Computed values

With DD-RSH-CAM, we obtain for the $\mathrm{Mo_{Al}}$ defect in CuAu-ordered GaAlAs$_2$ (space group No. 115) (chemically ordered alloy) a distance from the Mo atom to its nearest neighbour, As (charge +1) of 2.46 Å, a displacement of the Mo atom from the lattice site (charge +1) of 0.03 Å, a distance from the Mo atom to its nearest neighbour, As (charge 0) of 2.50 Å, a displacement of the Mo atom from the lattice site (charge 0) of 0.12 Å, a distance from the Mo atom to its nearest neighbour, As (charge -1) of 2.52 Å and a displacement of the Mo atom from the lattice site (charge -1) of 0.09 Å.
Calculations on the $\mathrm{Mo_{B}}$ defect in c-BAs with HSE06 yield a distance from the Mo atom to its nearest neighbour, As (charge 0) of 2.31 Å, a displacement of the Mo atom from the lattice site (charge 0) of 0.13 Å, a distance from the Mo atom to its nearest neighbour, As (charge -1) of 2.28 Å and a displacement of the Mo atom from the lattice site (charge -1) of 0.02 Å.
With r2SCAN+rVV10, we obtain for the $\mathrm{Mo_{In}}$ defect in ZB InAs a distance from the Mo atom to its nearest neighbour, As (charge +1) of 2.49 Å and a displacement of the Mo atom from the lattice site (charge +1) of 0.07 Å.